Computed values

Crystal	Space group	Case	Theory	Remark	Result
PbCdSnTe3	Imm2, No. 44	(100)-oriented surface, 8.8 Å thick	vdW-DF2	doubtful: it includes the strain energy of another functional's geometry	specific surface energy 0.2 J/m^2
NiTeO4	P2_1/c, No. 14	substitutional F impurity at the O site (F_O) (next to 2 Ni and 1 Te), substitution level 1/24	PBE0-1/3	doubtful: the cell isn't fully relaxed	calculated width of the largest electronic gap close to EF 2.204 eV; calculated highest occupied to lowest unoccupied eigenvalue gap 2.204 eV; total spin magnetic moment of the cell 1 Bohr magnetons; maximum atom-resolved spin moment 1.794 Bohr magnetons
Zr4CuAs	P4/mcc, No. 124	-	r²SCAN	-	volume per atom 20 Å3/atom
MgMnZn6	Amm2	(010) surface, 8.3 Å film	BEEF-vdW	-	WF 4.1 eV